Computed values

We ran r2SCAN with independent particles and G0W0's gap on monoclinic aluminum antimonate (space group P2/c) and found that its Abbe number is 62.9, its spread in the absorption edge across light polarizations is 0.59 eV, its ion-clamped dielectric constant within the independent-particle approximation (IPA) is 3.34, its photovoltaic efficiency limit for an absorber thickness of 500 nm is 0.0 % and its absorption coefficient at 589 nm is 0.00 per μm.
We ran r2SCAN with independent particles and HSE06's gap on monoclinic mercurous tungstate (space group C2/c) and found that its Abbe number is 12.2, its spread in the absorption edge across light polarizations is 0.21 eV, its ion-clamped dielectric constant within the independent-particle approximation (IPA) is 5.21, its photovoltaic efficiency limit for an absorber thickness of 500 nm is 1.2 % and its absorption coefficient at 589 nm is 0.00 per μm.
When monoclinic RbGa₃S₅ (space group P2₁/c) is calculated with r2SCAN+rVV10 with independent particles and HSE06's gap, the Abbe number is 20.5.
We ran r2SCAN+rVV10 with independent particles and HSE06's gap on orthorhombic K₄BaU₃O₁₂ (space group Fmm2) and found that its Abbe number is 27.5, its spread in the absorption edge across light polarizations is 0.29 eV, its ion-clamped dielectric constant within the independent-particle approximation (IPA) is 3.46, its photovoltaic efficiency limit for an absorber thickness of 500 nm is 0.0 % and its absorption coefficient at 589 nm is 0.00 per μm.